DFT results

## intermetallic Ag$_5$Al$_7$ in Amm2
DFT (r2SCAN) results
average volume of silver atoms by Bader partitioning: 20.4 Å³
average volume of aluminum atoms by Bader partitioning: 13.6 Å³

## La5Ni6Ga11 in Cmmm
DFT (r2SCAN) results
average volume of lanthanum atoms by Bader partitioning: 21.3 Å³
average volume of nickel atoms by Bader partitioning: 15.7 Å³
average volume of gallium atoms by Bader partitioning: 18.4 Å³

## Mg3Ni4Ga in I4/mmm
DFT (r2SCAN) results
average volume of magnesium atoms by Bader partitioning: 5.2 Å³
average volume of nickel atoms by Bader partitioning: 18.8 Å³
average volume of gallium atoms by Bader partitioning: 14.3 Å³

## Mg2InSbN4 in Pmn21
DFT (r2SCAN) results
average volume of magnesium atoms by Bader partitioning: 5.3 Å³
average volume of indium atoms by Bader partitioning: 15.3 Å³
average volume of antimony atoms by Bader partitioning: 13.8 Å³
average volume of nitrogen atoms by Bader partitioning: 17.9 Å³